At the transition-state theory on optB88-vdW//r2SCAN+rVV10 level, the reaction [C8H20NSi]* + Hf(NMe2)4 → NMe2* + [C8H20NSi]Hf(NMe2)3* (Hf(NMe2)4 = tetrakis(dimethylamido)hafnium) at a full inhibitor layer of butyl(dimethylamino)dimethylsilane (bound by SiMe2(nBu)(NMe2) → SiC8H20N* + ½ H2; 2.0 per nm²), less one molecule per cell, on bare W(110) (1.48 nm² cell, gas at 10 Pa) (remark: not checked against measurements; an unconfirmed saddle; with estimated vibrations) shows a log10 k_fwd (k_fwd in s⁻¹, adsorbed reactant) at 250 °C of -11.9.
According to rev-vdW-DF2, the CH3CC(O)CCHCHC/Ir(111) adsorption system has a d(C_ads–Ir_surf), shortest of 1.99 Å, a longest C-C bond length in the adsorbate of 1.51 Å and a d_C–O of the adsorbed species of 1.23 Å.
According to r2SCAN+rVV10, DMA on clean Mo(110) (undissociated, 0.89 molecules/nm²) has a length of the shortest adsorbate-to-surface N-Mo bond of 2.32 Å and a largest adsorption-induced change in C-N bond length of 0.023 Å.
According to HISS, an O vacancy holding one H in amorphous In-Ga oxide (In:Ga = 1:2) (mean over sites) (remark: a learned potential made the glass; not checked against measurements; some of its traps are shallow in r2SCAN, and may ionise in a larger cell) has a charge-state transition level (1−/1+) under the CBM of -0.22 eV and a position of the +1/-1 charge-state transition below the conduction band bottom, once each charge state has taken any downhill hop of -0.30 eV.
At the r2SCAN ΔSCF level, an O atom (neighbours Ga at 1.83 Å (which has 4 O), Zn at 1.94 Å (4 O), In at 2.10 Å (5 O); 3.05 Å from the defect) at an O vacancy (charge +2; the missing O was bonded to 1 In, 2 Ga and 1 Zn; nearest metals Ga at 2.1 Å, Ga at 2.2 Å, In at 2.7 Å, Ga at 3.0 Å and Zn at 3.1 Å) in amorphous In-Ga-Zn-O (In:Ga:Zn = 2:1:1) (remark: not checked against measurements; a learned potential made the glass; includes a lasting rearrangement of the glass; without the cell's charged background, about 0.2 eV higher per unit of positive charge) shows a ΔBE(O 1s) relative to the O mean in the defect-free film of 0.35 eV.
At the transition-state theory on r2SCAN+rVV10 level, the reaction O-H* + RuCp2 → O-Ru(C5H5)* + CpH (RuCp2 = bis(cyclopentadienyl)ruthenium) at a full inhibitor layer of butylphosphonic acid (bound by BuPO3H2 + OH* → PC4H10O3* + H2O; 3.4 per nm²), less one molecule per cell, on amorphous SiO2 with 4.1×10¹⁴ OH/cm² (surface cell area 1.45 nm², p = 10 Pa) (remark: not checked against measurements; an unconfirmed saddle; one patch of a glass that a learned potential made; the separated products may be too high; the slab has a lower form; with estimated vibrations) shows a log₁₀ of the net reaction rate per surface site (s⁻¹) at 150 °C, side reactions ignored of -19.1, a log₁₀ of the net reaction rate per surface site (s⁻¹) at 250 °C, side reactions ignored of -14.9 and a log₁₀ of the net reaction rate per surface site (s⁻¹) at 350 °C, side reactions ignored of -12.5.
At the HISS level, an O vacancy near the interface of amorphous HfO2 on monolayer WS2 (3.2 Å into the amorphous HfO2 from interface 1, at a site bonded to 3 Hf, Fermi level at the VBM of monolayer WS2, against O2 molecules) (remark: one site in one model; a lower structure may be missing; not checked against measurements) shows a formation energy (q = +2) of 1.96 eV.
According to HSE06 on r2SCAN geometries, a Ga atom (neighbours O at 1.80, 1.82, 1.87 and 1.91 Å; nearest metal Ga at 3.20 Å; 4.25 Å from the defect) at an O vacancy (charge +1; the missing O was bonded to 2 Ga and 1 Zn; nearest metals Zn at 1.9 Å, Ga at 1.9 Å, Ga at 2.5 Å, Ga at 3.1 Å and Ga at 3.2 Å) in amorphous GaZnO_x (Ga/Zn = 2/1) (remark: a learned potential made the glass; this form is never the stable one in HSE06) has an atomic s spin population ρ_s in the PAW sphere of 0.003 electrons, a l = 1 projected spin population in the atom's PAW augmentation sphere of 0.004 electrons and a d spin density integrated over the atom's PAW sphere of 0.001 electrons.
According to B2GP-PLYP-D3(BJ)//ωB97X-D3(BJ), the gas-phase dissociative ionization e⁻ + SnH3(SiMe3) → SnH2(SiMe3) + H⁺ + 2 e⁻ (remark: not checked against measurements) has a 0 K thermochemical threshold energy of 16.61 eV.
At the ωB97M-V//ωB97X-D3(BJ) level, gaseous Si(SiH3)⁻ (triplet, anion of: (silyl)silicon) (remark: the singlet is spin-contaminated, so the true gap is probably about twice this) shows a singlet energy relative to the triplet (without ZPE) of 0.29 eV.
At the PBE0-D3(BJ)/SMD//B3LYP-D4 level, the aqueous reaction with reactants Cl2 and GeH2(SiH3)2 and products SiH3Cl and GeH2Cl(SiH3) (un-ionized molecules at 1 M in pure water, without explicit solvation) (remark: checked against only a few measurements) shows a reaction Gibbs energy Δ_rG at 25 °C of -316.2 kJ mol⁻¹.
At the r2SCAN-D4//PBE0-D3(BJ) level, the gas-phase reaction TiCl3(OH) → TiCl3 + OH (remark: not checked against measurements) shows a BDE at 298 K of 444.2 kJ mol⁻¹.